First-principles data

reaction IrO(cod)* → Ir(cod)* + O* on Ir(100), cod: 1,5-cyclooctadiene / RPBE//rev-vdW-DF2 (remark: this method puts whole depositions too far uphill) / reaction energy with each species adsorbed separately -0.56 eV